Simulation summary

With optB86b-vdW on r2SCAN geometries, we obtain for vacancy-mediated migration of Co in tetragonal copper dialuminide in I4/mcm, No. 140 (from substitutional Co on the Al sublattice plus an Al vacancy, the most stable pair having Co on an Cu site) (remark: not checked against measurements; activation energies built on it missed their lab check) a migration barrier (in all three dimensions) of 1.23 eV and a top of the highest hop in which the guest moves (above the lowest guest-vacancy pair) of 1.23 eV.
With DFT (r2SCAN), we obtain for a Zn atom (bonded to 4 O; 3.57 Å from the defect) at an O vacancy holding one H (charge +1; as H on metal; the missing O was bonded to 4 In and 1 Zn; nearest metals Zn at 2.1 Å, In at 2.3 Å, In at 2.3 Å, In at 2.5 Å and In at 2.7 Å) in amorphous InZnO_x (In/Zn = 2/1) (remark: not checked against measurements; a learned potential made the glass; without the cell's charged background, about 0.2 eV higher per unit of positive charge; with the core hole its sign may differ) an initial-state Zn 1s binding-energy shift (relative to its element's mean in the defect-free film) of 0.03 eV and an initial-state Zn 1s binding-energy shift (relative to the same atom without the defect) of 0.02 eV.
Calculations on the gas-phase ion-pair formation e⁻ + Te(NMe2)(OH) → Te(OH)⁻ + NMe2⁺ (rearranged) + e⁻ with CCSD(T)//ωB97X-D3(BJ) (remark: not checked against measurements) yield a thermochemical threshold energy at 0 K of 5.97 eV.
Calculations on He trapped at a vacancy of Si in Ni3Si in Pm-3m (He next to 12 Ni) with PBEsol on rescaled r2SCAN geometries (remark: not checked against measurements) yield a binding energy of interstitial He to the vacancy (positive if they attract, without zero-point energy) of 3.43 eV and a binding energy of interstitial He to the vacancy (positive if they attract, with zero-point energy from r2SCAN) of 3.46 eV.
Calculations on the Cd–vacancy complex (Cd_{Ga}–V_{N}) in α-gallium nitride (charge 0, atom: Cd with 3 N at 2.24 Å and 3 Ga at 2.84 to 2.87 Å, part of the defect) with r2SCAN ΔSCF (remark: such values missed their lab check, which had only other elements) yield a core-level Cd 3d binding-energy shift (relative to Cd on Ga's site at charge -1) of 1.11 eV, an initial-state part of the Cd 3d shift (relative to Cd on Ga's site at charge -1) of 1.48 eV and a final-state (screening) part of the Cd 3d shift (relative to Cd on Ga's site at charge -1) of -0.37 eV.
With DFT (r2SCAN), we obtain for cleavage along the (-201) plane of monoclinic gallium oxide in C2/m, No. 12 (β-gallia structure, a > c > b, β = 104°, cleavage between two adjacent gallium planes separated by 1.07 Å) a rigid separation energy (at a rigid opening of 0.15 Å) of 0.205 J/m², a rigid separation energy (at a rigid opening of 0.3 Å) of 0.648 J/m², a rigid separation energy (at a rigid opening of 0.45 Å) of 1.172 J/m², a rigid separation energy (at a rigid opening of 0.6 Å) of 1.697 J/m², a rigid separation energy (at a rigid opening of 0.8 Å) of 2.340 J/m² and a rigid separation energy (at a rigid opening of 1.05 Å) of 3.014 J/m².
With LAK on r2SCAN geometries, we obtain for an O atom (bonded to 1 In and 2 Ga; 2.72 Å from the defect) at an O vacancy holding one H (charge -1; as H on metal; the missing O was bonded to 3 In and 1 Ga; nearest metals Ga at 2.0 Å, In at 2.3 Å, In at 2.3 Å, In at 2.4 Å and Ga at 2.8 Å) in amorphous In-Ga-Zn oxide (In:Ga:Zn = 2:3:1) (remark: such values missed their lab check; a learned potential made the glass; it may ionize in a larger cell; metals trap two of the electrons, and in HSE06 such forms are almost never as stable as charge +1; includes a lasting rearrangement of the glass) a quadrupole coupling C_Q of ¹⁷O of 5.44 MHz.
With RPBE//r2SCAN+rVV10, we obtain for the ligand transfer F* + BCl3 → Cl* + BFCl2, which hands Cl to a top Sc atom (originally bonded to 5 F; already with 1 Cl in place of as many F) on ScF3(100) at its fivefold site (1.62 nm² cell) (remark: r2SCAN+rVV10 missed its lab check on barriers; a higher saddle may lie on the way; a lower path may exist; other bonds change too; the barrier may be largely the molecule's release from another site; the saddle covers only part of the step; the saddle may be that of another motion) an activation barrier (from the adsorbed state) of 0.62 eV, a transition-state energy (relative to the separated reactants) of 0.49 eV and a reverse barrier (from an intermediate) of 0.46 eV.